Computed values

LAK on r2SCAN geometries gives an In atom (neighbours O at 2.07, 2.12, 2.13, 2.15 and 2.21 Å; nearest metal Ga at 3.16 Å; 6.45 Å from the defect) at an O vacancy holding one H (charge 0; as H on metal; the missing O was bonded to 1 In, 1 Ga and 1 Zn; nearest metals Ga at 1.8 Å, Zn at 1.9 Å, In at 2.7 Å, Zn at 3.0 Å and Zn at 3.3 Å) in amorphous InGaZnO_x (In/Ga/Zn molar ratio 2/1/2) (remark: a learned potential made the glass; it may ionize in a larger cell; this form is never the stable one in HSE06) a local s spin magnetization inside the PAW sphere of 0.004 electrons, a p-orbital spin population in the atom's PAW sphere of 0.004 electrons and a l = 2 spin population in the atom's PAW augmentation sphere of 0.001 electrons.

r2SCAN with a full core hole predicts that the mean spectrum of 32 random O atoms in amorphous InGaZnO_x (In/Ga/Zn molar ratio 2/2/1) (defect-free, 1 eV broadening, energy scale calibrated to ZnO's measured peak) (remark: such values missed their lab check; a learned potential made the glass) has an O K-edge onset energy (σ = 0.25 Mb) of 531.78 eV, a centroid energy of the O K-edge absorption spectrum between 528 and 548 eV of 538.44 eV and an energy of the sole O K-edge XANES peak of 533.9 eV.

optB88-vdW//r2SCAN+rVV10 gives (cyclopentadienyl)trimethoxohafnium adsorbed on a full inhibitor layer of (dimethylamino)trimethylsilane (bound by SiMe3(NMe2) + H* → SiC3H9* + C2H7N; 2.8 per nm²) on non-crystalline SiO₂ with 4.1 surface OH groups per square nanometer (1.45 nm² cell) (remark: not checked against measurements; one patch of a glass that a learned potential made; the slab has a lower form) an adsorption energy of the intact molecule, negative when bound of -0.97 eV.

DD-PBE0 on HSE06 geometries gives C on N's site next to interstitial H in wurtzite AlN (P63mc) (charge -1, spin 1/2, about Cs symmetry, nucleus: Al with 1 H at 1.80 Å, 3 N at 1.92 Å and 1 C at 1.96 Å, 1.8 Å from the atom with the most spin) (remark: this charge is never the stable one; the isotropic part lacks core polarization) an a_iso(²⁷Al) of 12.5 MHz and a b(²⁷Al) = (A_∥ − A_iso)/2 of 3.05 MHz.

DFT (r2SCAN) predicts that polar o-HfO₂ with 6.25% of the cations replaced by Cd and 3.12% of the O sites left vacant as compensation (stress-free, one quasi-random Hf30Cd2O62 cell, single domain, axis 1 the long one and 3 along the polarization as counted from fluorite) (remark: not checked against measurements) has a piezoelectric stress coefficient e33 of -1.00 C/m², a piezoelectric stress coefficient e31 of -1.42 C/m², a piezoelectric stress coefficient e32 of -1.35 C/m², a piezoelectric stress coefficient e15 of -0.20 C/m² and a piezoelectric stress coefficient e24 of 0.50 C/m².

HSE06-D3(BJ) on r2SCAN+rVV10 geometries gives an antiparallel PtSe₂ homobilayer with the stacking sequence AbC AcB (at -2% biaxial strain, sites lettered from the bottom, anions in capitals) (remark: not checked against measurements) a potential step (top vacuum minus bottom vacuum) of 75.8 mV.

B2GP-PLYP-D3(BJ)//ωB97X-D3(BJ) predicts that the gas-phase dissociative electron attachment e⁻ + Ir(MeCp)(CO) → Ir(MeCp)⁻ + CO (remark: not checked against measurements; a ground state's spin is unsure) has a 0 K thermochemical threshold energy of 2.04 eV.

rev-vdW-DF2 gives HCOOH* → HCO* + OH* on W(110) (remark: not checked against measurements) an energy of reaction with all species adsorbed separately of -1.48 eV.

DD-r2SCAN predicts that F on O's site next to interstitial H in monoclinic HfO2 (P21/c) (on the O site with 3 Hf neighbours at a mean 2.08 Å, net spin 1 μB at charge +1 and 0 μB at charge 0, in a metastable form at charge 0) (remark: one charge is never the lowest (negative U)) has a configuration coordinate displacement ΔQ for the +1/0 transition of 2.26 amu^½ Å and a maximum ionic displacement between the +1 and 0 charge states of 0.12 Å.

r2SCAN-D4/SMD//B3LYP-D4 with 12 explicit outer waters gives [FeF₂(H₂O)₄]⁺(aq) + F⁻(aq) ⇌ [FeF₃(H₂O)₃](aq) + H₂O (remark: the same calculation in ωB97M-V/SMD missed its lab check; the method's mean absolute error on like measurements is 1.9 log units) a log K for binding at 25 °C of 2.4.

r2SCAN+rVV10 predicts that N dopant on the O site at the 180° (010) domain wall in orthorhombic Pca2_1 HfO₂ (with the tetragonal pattern kept and the polar layers in register, at -1% biaxial strain across the polar axis, charge -1, defect at (0.25, 0.75, 0.25) of the non-polar parent's cell, 3-fold O site, one defect per 53 Å² of wall, wall moving with oxygen staying in its cation tetrahedron) (remark: not checked against measurements; the wall slides freely from some places; uncorrected for its images' field, which can attract the wall) has a maximum cumulative energy rise as the domain wall passes the defect, easier direction of 0.466 eV and an overall energy barrier for the domain wall to pass the defect, harder direction of 0.467 eV.

ωB97M(2)//PBE0-D3(BJ) predicts that the gas-phase reaction GeEt2 → GeHEt + C2H4 (remark: not checked against measurements; the saddle lies below the separated products) has an enthalpy of activation, ΔH‡, at T = 298 K for one step of 71.2 kJ mol⁻¹.

r2SCAN+rVV10 predicts that the reaction B-O + NH3 → B-NH2 + H-O of one molecule with one B-O bond in borosilicate glass with an atomic ratio B:Si = 4:15 (modeled as Si₃₀B₈O₇₂) (at one 1.36 Å bond picked as typical, with the attacked B bonded to 3 O, and the leaving O to 1 B and 1 Si at an angle of 125° to the bond, with the molecule beside it, before it reacts) (remark: the glass is a bond-switching model) has a Bader atomic charge Q of the attacked boron centre of 2.42 e, a net Bader charge on the departing O of -1.62 e, a Bader charge on the N atom of the molecule of -1.36 e and a Bader charge of the transferred hydrogen of 0.46 e.

ωB97X-D3(BJ) predicts that the MoOCl₄···SiH(OSiH₃)₃ reactant complex on the gas-phase pathway to MoH(O)Cl₃ + SiCl(OSiH₃)₃ (singlet; second reactant: a molecular model of a hydride; surface modeled: silica) has a Si-Cl bond distance (bond that forms during the reaction) of 3.24 Å and a Si-Cl Mayer bond order (bond formed by the reaction) of 0.05.

r2SCAN with a full core hole predicts that an O atom (neighbours Ga at 1.85 Å (which has 4 O), Ga at 1.85 Å (4 O), Ga at 1.93 Å (5 O)) in glassy Ga₂O₃ (defect-free, quenched sample 3, 1 eV broadening, energy scale calibrated to ZnO's measured peak) (remark: not checked against measurements; a learned potential made the glass) has an O K-edge absorption cross section at the 1st of 4 peaks of 1.31 Mb, a X-ray absorption cross-section σ at the 2nd of 4 O K-edge peaks of 0.97 Mb, an O K-edge XAS peak height (absolute cross section, 3rd of 4 peaks) of 1.01 Mb and an O K-edge NEXAFS peak height (absolute cross section, 4th of 4 peaks) of 0.48 Mb.

scalar-relativistic r2SCAN predicts that the isolated neutral Ga–Ru diatomic system (lowest electronic state found, spin-unrestricted) has a net unpaired electron count at an internuclear distance of 0.3 Å of 1, a net unpaired electron count at an internuclear distance of 0.35 Å of 3, a net unpaired electron count at an internuclear distance of 0.4 Å of 3, a net unpaired electron count at an internuclear distance of 0.45 Å of 3, a net unpaired electron count at an internuclear distance of 0.5 Å of 1 and a net unpaired electron count at an internuclear distance of 0.6 Å of 1.